Relaxed structures from a DFT study of the gas-phase ligand exchange Ru(C2H5)Cp(CO)2 + BCl3 → RuCpCl(CO)2 + BCl2CH2CH3

They can include metastable forms and fragments. Learned potentials proposed many of the starting structures.

The products' complex (1 B, 9 C, 3 Cl, 10 H, 2 O and 1 Ru atoms, singlet), relaxed in ωB97X-D3(BJ):
26
pbc="F F F"
Ru 1.238 -0.454 0.24
C -2.242 0.866 -1.177
H -1.415 1.452 -0.74
H -3.14 1.495 -1.038
C -2.014 0.62 -2.669
H -1.833 1.559 -3.216
H -1.151 -0.042 -2.843
H -2.888 0.127 -3.119
C 0.639 0.779 1.985
H -0.192 1.482 1.98
C 2.008 1.044 1.64
H 2.414 2.002 1.317
C 2.75 -0.164 1.79
H 3.82 -0.281 1.62
C 1.843 -1.185 2.257
H 2.097 -2.218 2.49
C 0.56 -0.593 2.373
H -0.365 -1.109 2.629
C 2.267 -1.66 -0.807
O 2.927 -2.383 -1.388
C 1.14 0.787 -1.192
O 1.151 1.583 -2.006
Cl -0.741 -1.599 -0.446
B -2.484 -0.427 -0.291
Cl -2.663 -0.078 1.503
Cl -3.727 -1.605 -0.892
